Ni2AgGa2 (space group P-3m1), on the lattice of Pt2AgGa2 by LDA (VWN) → near-Fermi-level density of states (DOS, window half-width ≈ 0.2 eV) 0.561 states/eV per atom
Sc2PSb (space group P4/mmm) by LDA+U → near-Fermi-level density of states (DOS, window half-width ≈ 0.2 eV) 0.143 states/eV per atom
AgPtPd2 (space group P4/mmm), on the lattice of MgPtPd2 by DFT (LDA) (remark: doubtful) → near-Fermi-level density of states (DOS, window half-width ≈ 0.2 eV) 1.008 states/eV per atom, average electron speed at the Fermi level 3.404 10⁵ m/s
Ti2N (space group R-3m), keeping the Hf2N lattice by DFT (r2SCAN) → near-Fermi-level density of states (DOS, window half-width ≈ 0.2 eV) 0.912 states/eV per atom, average electron speed at the Fermi level 2.685 10⁵ m/s